{"formula": "Ta2ZnO5", "sg": "P-1, no. 2", "xc": "r²SCAN", "enthalpy of formation [eV atom⁻¹]": -2.47}
{"formula": "AlAsO4", "sg": "P-62c, no. 190", "xc": "r2SCAN+rVV10", "enthalpy of formation [eV atom⁻¹]": -2.09, "observed": "AlAsO4 (P3121): formation enthalpy -1431.1 kJ/mol (298.15 K)"}
{"formula": "MgMnNi4Al2", "sg": "I4/mmm", "xc": "r²SCAN", "enthalpy of formation [eV atom⁻¹]": -0.42}
{"formula": "AlNi2Ba", "sg": "Cmme, no. 67", "xc": "r²SCAN", "enthalpy of formation [eV atom⁻¹]": -0.34}
{"formula": "TiHf3N5", "sg": "Cm, no. 8", "xc": "r²SCAN", "enthalpy of formation [eV atom⁻¹]": -1.87}
{"formula": "Y3FeC", "sg": "Cmcm", "xc": "GGA-PBEsol", "enthalpy of formation [eV atom⁻¹]": 0.00}
{"formula": "Ni3Cu2S4", "sg": "P321, no. 150", "xc": "r2SCAN+rVV10", "enthalpy of formation [eV atom⁻¹]": -0.37}
{"formula": "SnSrNa2Se4", "sg": "I-42m, no. 121", "xc": "r2SCAN+rVV10", "enthalpy of formation [eV atom⁻¹]": -1.26}
{"formula": "WTi2O6", "sg": "P21/c, no. 14", "xc": "r2SCAN+U", "enthalpy of formation [eV atom⁻¹]": -2.85}
{"formula": "SnIn3Fe3CoO12", "sg": "R3, no. 146", "xc": "r2SCAN+U", "enthalpy of formation [eV atom⁻¹]": -1.75}
{"formula": "ScMnAl2Si2", "sg": "P63/mmc", "xc": "r²SCAN", "enthalpy of formation [eV atom⁻¹]": -0.45}
{"formula": "ScFeSe3", "sg": "P-1, no. 2", "xc": "r2SCAN+rVV10", "enthalpy of formation [eV atom⁻¹]": -1.14}
{"formula": "La2TiAu4O2", "sg": "Pnma", "xc": "r2SCAN+rVV10", "enthalpy of formation [eV atom⁻¹]": -1.75}
{"formula": "AlNbIrTe5", "sg": "Pnma", "xc": "r2SCAN+rVV10", "enthalpy of formation [eV atom⁻¹]": -0.48}
{"formula": "GeMoO4", "sg": "Amm2, no. 38", "xc": "r²SCAN", "enthalpy of formation [eV atom⁻¹]": -1.79}
{"formula": "Zr2GeO6", "sg": "C2/c, no. 15", "xc": "r²SCAN", "enthalpy of formation [eV atom⁻¹]": -3.09}